Computed values

Calculations on a two-dimensional crystal of ReSTe in P-1 (2 layers) with PET-MAD-S 1.6+D3(BJ) (machine-learned potential) yield a cleavage energy Ecl of 0.35 J/m^2. Calculations on a two-dimensional crystal of Hf2TiS4Se2 in C2/m (2 layers) with HSE06+D3 yield a cleavage energy Ecl of 0.27 J/m^2. Calculations on a two-dimensional crystal of SrMgBiI (strontium magnesium bismuth iodide) in R-3m (1 layer) with rVV10 yield a cleavage energy Ecl of 0.23 J/m^2. With r2SCAN+D3(BJ), we obtain for a two-dimensional crystal of ordered GaSe0.75S0.25 in C2/m (3 layers) a cleavage energy Ecl of 0.28 J/m^2. With rVV10, we obtain for a two-dimensional crystal of Sn2InSbSe5 in Cmc21 (2 layers) a cleavage energy Ecl of 0.92 J/m^2. Calculations on a two-dimensional crystal of GaBNP in C2/m (5 layers) with HSE06+D3 yield a cleavage energy Ecl of 0.36 J/m^2. Calculations on a sheet of TiSbSe4 in C2/m (3 layers) with rVV10 (remark: doubtful) yield a cleavage energy Ecl of 0.43 J/m^2. With rVV10, we obtain for a sheet of Sn4PtS3Se7 in Cm (2 layers) a cleavage energy Ecl of 0.43 J/m^2.